r²SCAN+D3(BJ)-ATM run on potassium thorium tin sulfide (K2ThSnS4) [P2/m, No. 10] finished: mean electronic relative permittivity = 5.450, long-wavelength refractive index (mean over directions) = 2.334
r2SCAN meta-GGA run on Rb6OTe2 [Fm-3m], on the lattice of Cs6OTe2 finished: mean electronic relative permittivity = 3.744, long-wavelength refractive index (mean over directions) = 1.935, birefringence (extraordinary less ordinary index) = 0.000
DFT (PBEsol) run on Ba2CuAg3O4 [C2/m] finished: mean electronic relative permittivity = 6.231, long-wavelength refractive index (mean over directions) = 2.496
r2SCAN meta-GGA run on CsGeS2Se [P1, No. 1] finished: mean electronic relative permittivity = 4.054, long-wavelength refractive index (mean over directions) = 2.014
AK13 run on strontium magnesium oxide (Sr2Mg3O5) [Immm, No. 71], +0.8% axial strain in the [001] direction finished: mean electronic relative permittivity = 3.199, long-wavelength refractive index (mean over directions) = 1.789
DFT (PBEsol) run on Cu2MgSiTe4 [I-42m, No. 121] (remark: doubtful) finished: mean electronic relative permittivity = 11.24, mean lattice thermal conductivity at 300 K = 5.399 W/(m K), lattice thermal conductivity across the c axis at 300 K = 5.762 W/(m K), lattice thermal conductivity along the c axis at 300 K = 4.674 W/(m K), mean lattice thermal conductivity at 300 K with a single isotope of each element = 5.507 W/(m K), long-wavelength refractive index (mean over directions) = 3.353
DFT (PBEsol) run on half-Heusler VCoSn [F-43m] (remark: doubtful) finished: mean electronic relative permittivity = 31.25, long-wavelength refractive index (mean over directions) = 5.590
DFT (PBEsol) run on InOF (indium oxide fluoride) [P2_1/c, No. 14] (remark: doubtful) finished: mean electronic relative permittivity = 3.985, long-wavelength refractive index (mean over directions) = 1.996
r2SCAN meta-GGA run on ordered CsCaBr2.5Cl0.5 [Amm2, No. 38] finished: mean electronic relative permittivity = 2.841, long-wavelength refractive index (mean over directions) = 1.686
DFT-LDA run on lanthanum copper oxide (LaCuO2) [P6_3/mmc, No. 194] finished: mean electronic relative permittivity = 4.811, long-wavelength refractive index (mean over directions) = 2.193, birefringence (extraordinary less ordinary index) = -0.085
DFT (PBEsol) run on KScSeTe [R3m, No. 160] finished: mean electronic relative permittivity = 7.996, long-wavelength refractive index (mean over directions) = 2.828
DFT (PBEsol) run on Hg3S2Te [C2, No. 5] (remark: doubtful) finished: mean electronic relative permittivity = 11.51, long-wavelength refractive index (mean over directions) = 3.392